{"compound": "gaseous GeFCl2⁺", "system": "singlet, cation of: dichlorofluorogermyl radical", "method": "ωB97X-D3(BJ)", "harmonic wave number ν̃ of vibration 1 of 6 in order of increasing energy [cm^-1]": 143, "harmonic wave number ν̃ of vibration 2 of 6 in order of increasing energy [cm^-1]": 176, "harmonic wave number ν̃ of vibration 3 of 6 in order of increasing energy [cm^-1]": 205, "harmonic wave number ν̃ of vibration 4 of 6 in order of increasing energy [cm^-1]": 481, "harmonic wave number ν̃ of vibration 5 of 6 in order of increasing energy [cm^-1]": 588, "harmonic wave number ν̃ of vibration 6 of 6 in order of increasing energy [cm^-1]": 835}